[optB88-vdW] sudovikovite (PtSe2), substitutional Rh impurity at the Pt site, sublattice concentration 1/9 (remark: doubtful: it includes the strain energy of another functional's geometry): substitution energy = -0.27 eV
[HSE06 hybrid DFT] monoclinic CdZn7S8 (space group #6), substitutional Se impurity at the S site (site 6 of 8), sublattice concentration 1/16: substitution energy = 0.28 eV